{"compound": "Sb substituting for Si at the Σ11 (113)[1-10] symmetric tilt grain boundary in fluorite CoSi2", "system": "one solute atom per 0.94 nm²", "method": "DFT-r2SCAN", "remark": "not checked against measurements", "segregation energy from a substitutional site in bulk CoSi2 (negative if bound) (most stable site) [eV]": -0.62}